DFT results

rev-vdW-DF2 gives CH3CH2OH on Ru(0001) precovered with C6H10 (2,3-dimethylbutadiene) at 1.3 per nm² (1.59 nm² cell, dmbd: 2,3-dimethylbutadiene) (remark: this method missed its lab check on clean surfaces; the clean surface's cell may differ in width) a change in adsorption energy from the clean surface (positive if weaker) of 0.09 eV.